DFT results

Calculations on the reaction O-[C4H12NSi]* + Ru(acac)3 → O-Ru(acac)2* + [C4H12NSi]acac (Ru(acac)3 = tris(acetylacetonato)ruthenium) at a full inhibitor layer of bis(dimethylamino)dimethylsilane (bound by SiMe2(NMe2)2 + H* → SiC4H12N* + C2H7N; 2.1 per nm²) on amorphous SiO2 with 4.1 OH per nm² (1.45 nm² cell, gas at 10 Pa) with transition-state theory on HSE06-D3(BJ)//r²SCAN+rVV10 (remark: not checked against measurements; a higher saddle may lie on the way; crowded by its periodic images; one patch of a glass that a learned potential made; the slab has a lower form; with estimated vibrations) yield a lg(k/s⁻¹) for the reaction starting from the adsorbed state, 250 °C of -26.9.